r2SCAN+D3(BJ)+SOC predicts that LaGa2Si2 (space group P-3m1) has a calculated band gap of 0.00 eV.